rocksalt cesium hydride was studied in r²SCAN, where its mass density equals 3.42 g cm⁻³, its decomposition energy (negative if stable) equals -69 meV/atom and its atomisation energy per atom equals 1.77 eV atom⁻¹. Experimentally, it has a density of 3410 kg/m³ (298 K) and a cohesive energy of 82 kcal/mol, or 1.78 eV per atom.
trigonal Eu2O2S in P-3m1, trigonal was studied in r²SCAN+rVV10, where its average volume per atom equals 17.4 Å^3/atom.
LaPd3Si2 in Imma was studied in r²SCAN, where its magnetization M equals 0.04 μB/atom.
KAgSe in P4/nmm was studied in PBEsol, where its formation energy from the elements equals -0.65 eV atom⁻¹.
orthorhombic AlHo2Ni2 in Immm, orthorhombic was studied in r²SCAN, where its average volume per atom equals 18.2 Å^3/atom.
CdClF in P31m was studied in r²SCAN, where its mass density equals 4.93 g cm⁻³ and its atomisation energy per atom equals 2.93 eV atom⁻¹.
Na2RuTaO6 in P21/c was studied in r²SCAN, where its mass density equals 6.29 g cm⁻³, its decomposition energy (negative if stable) equals 20 meV/atom and its atomisation energy per atom equals 5.48 eV atom⁻¹.
Within r²SCAN, LiBa4AsSe3 in P63/mmc is found to have an energy required to release solid Se of 4.77 eV atom⁻¹ and a weight loss as selenium in the first decomposition step of 27.3 %.
Within PBE, orthorhombic B2P2W3 in Cmmm, orthorhombic (spin-restricted) is found to have a formation energy from the elements of -0.18 eV atom⁻¹.
Within HSEsol, orthorhombic BrClSn in Pnma, orthorhombic is found to have a formation energy from the elements of -0.92 eV atom⁻¹.
Within PBE, nevskite (bismuth monoselenide) is found to have a formation energy from the elements of -0.32 eV atom⁻¹. When it is measured, the formation enthalpy is -46.1 kJ/mol (298.15 K).
monoclinic CoLi4O6Ti in C2/m, monoclinic (u: 7.4, double counting: following, kelvin: 600) was studied in PBEsol+DMFT at 600 K with U = 7.4 eV, paramagnetic, where its E_g (DMFT, paramagnetic) equals 0.0 eV, its largest persistent on-site moment along one axis in the paramagnetic DMFT solution equals 1.0 Bohr magnetons and its largest DMFT instantaneous local moment m_inst along the spin quantisation axis equals 1.56 Bohr magnetons.
rhombohedral Ag2SbSe4Sn in R-3m, rhombohedral was studied in r²SCAN, where its mass density equals 6.83 g cm⁻³, its decomposition energy (negative if stable) equals 13 meV/atom, its atomisation energy per atom equals 2.98 eV atom⁻¹ and its Fermi-level density of states equals 0.21 per eV per atom.
tetragonal BeGeTi in P4/nmm, tetragonal was studied in the learned potential PET-MAD, at its own relaxed structure and not DFT's, where its volume after relaxation with a machine learning potential equals 13.32 Å^3/atom, its formation energy from a machine learning potential at its own optimized geometries equals -0.408 eV atom⁻¹ and its ML-potential decomposition energy (negative if stable, all structures relaxed with the same potential) equals 71 meV/atom.
monoclinic CNOS in C2/c, monoclinic was studied in r²SCAN+D4, where its magnetization M equals 0.00 μB/atom.
orthorhombic B6Cr2Gd in Immm, orthorhombic was studied in r²SCAN, where its bulk modulus K equals 237 GPa.
monoclinic Br7ClNb2 in Cc, monoclinic was studied in r²SCAN+D4, where its mass density equals 4.57 g cm⁻³ and its decomposition energy (negative if stable) equals 50 meV/atom.
Within r²SCAN+rVV10, Te6ICl2 in Cm is found to have a mass density of 5.30 g cm⁻³ and an atomisation energy per atom of 2.36 eV atom⁻¹.
Within r²SCAN, triclinic Hf2LuO8Ta in P1, triclinic is found to have a mass density of 10.00 g cm⁻³ and an atomisation energy per atom of 7.61 eV atom⁻¹.
Within r²SCAN, hexagonal SrZn2 in P6_3/mmc, hexagonal is found to have a formation energy from the elements of -0.20 eV atom⁻¹.
Within r²SCAN, NaLi2Cl3 in P42/mnm is found to have a formation energy from the elements of -2.03 eV atom⁻¹.
Within r²SCAN, orthorhombic CoNa2O3 in Cmc2_1, orthorhombic is found to have a maximum on-site magnetic moment of 2.80 Bohr magnetons, a net magnetization of 0.00 T and an energy of the lowest non-ferromagnetic order relative to the ferromagnetic state of -308.4 meV per magnetic atom.
Within HSE06, rhombohedral BaOTeZn in R3m, rhombohedral is found to have a computed energy gap of 2.87 eV.
monoclinic FeLiNi3O5 in Cm, monoclinic was studied in r²SCAN+U, where its mass density equals 5.87 g cm⁻³.